Simulation summary

MgCd2TeO6 [R3] | HSEsol | net magnetic moment μ: 0.00 Bohr magnetons per atom